Mo6Mn6C (space group Fd-3m, cubic) was studied in DFT-r2SCAN, where its net magnetization equals 0.39 T and its spin polarization at EF equals -5 %.
Within DFT-r2SCAN, GaRh2Se4 (space group Fd-3m, cubic) is found to have a compression modulus of 79 GPa.
Within DFT-r2SCAN, Na2UN3 (space group C2/m, monoclinic) is found to have an electron m* (∥ b) of 1.5 m0, a me* (5° from a*) of 2.5 m0 and an electron m* at 5° relative to the c axis of 6.8 m0.
CaCd3F8 (space group Pm-3m, cubic) was studied in DFT-r2SCAN, where its effective mass of electrons equals 0.47 m0.
YbGeTe3 (space group P-31m) was studied in r²SCAN+rVV10, where its electric field gradient Vzz at Ge equals -5.02 ×10²¹ V/m², its Ge quadrupolar asymmetry parameter ηQ equals 0.08, its Ge NQCC (absolute value) equals 23.8 MHz, its highest Ge NQR frequency equals 3.96 MHz, its electric field gradient Vzz at Te equals 47.0 ×10²¹ V/m² and its Te quadrupolar asymmetry parameter ηQ equals 0.06.
ordered Sn3AsSe1.5S0.5 (space group C2/m, monoclinic) was studied in r²SCAN+rVV10, where its resistivity × MFP, worst axis equals 26.9 ×10⁻¹⁶ Ω m².
C16H20O3S (space group Cc) was studied in r²SCAN+rVV10, where its number of 2p electrons per carbon atom in filled states equals 2.9, its C 2p-band center vs. VBM (occupied states) equals -4.79 eV, its number of 1s electrons per hydrogen atom in filled states equals 0.7, its H 1s-band center vs. VBM (occupied states) equals -5.34 eV, its number of 2p electrons per oxygen atom in filled states equals 4.7 and its O 2p-band center vs. VBM (occupied states) equals -4.10 eV.
Ca2CoNb2O8 (space group C2/c, monoclinic) was studied in r²SCAN+U, where its magnetic moment per atom equals 0.2 μB/atom.
Within DFT-r2SCAN, Ag2ZnAlF7 (space group Imma, orthorhombic) is found to have an effective mass of electrons of 0.54 m0.
CaGeO3 (space group C2/c, monoclinic) was studied in DFT-r2SCAN, where its electric field gradient Vzz at Ge equals -12.2 ×10²¹ V/m², its Ge quadrupolar asymmetry parameter ηQ equals 0.50, its Ge NQCC (absolute value) equals 58.0 MHz and its highest Ge NQR frequency equals 9.47 MHz.
Within DFT-r2SCAN, UCoP2 (space group P4/nmm, tetragonal) is found to have a L* (CIELAB colour) of 76, a redness (a*) of 0.00, a b* of 3 and a C* of 3.
Pd13Cu3 (space group Amm2, orthorhombic) was studied in DFT-r2SCAN, where its net magnetization equals 0.15 T and its spin polarization at EF equals -33 %.
Within DFT-r2SCAN, SrPt2Ga2 (space group P4/nmm) (remark: elastically unstable) is found to have an elastic tensor component C11 of 138 GPa, an elastic tensor component C12 of 67.8 GPa, an elastic tensor component C13 of 102 GPa, an elastic tensor component C33 of 135 GPa, an elastic tensor component C44 of 35.6 GPa and an elastic tensor component C66 of -6.7 GPa.
BaBiTaO6 (space group P-31c, trigonal) was studied in DFT-r2SCAN, where its E_f equals -2.3 eV atom⁻¹.
Au4Bi (space group Imma, orthorhombic) was studied in DFT-r2SCAN, where its real part of the dielectric function at 633 nm equals -9.5 and its optical dielectric constant (imaginary part, 633 nm) equals 23.
Within DFT-r2SCAN, Mg4PdZn (space group I422, tetragonal) is found to have an imaginary part of the interband dielectric function at 0.5 eV of 104, an imaginary part of the interband dielectric function at 0.75 eV of 55, an imaginary part of the interband dielectric function at 1 eV of 41, an imaginary part of the interband dielectric function at 1.25 eV of 37, an imaginary part of the interband dielectric function at 1.5 eV of 29 and an imaginary part of the interband dielectric function at 2 eV of 12.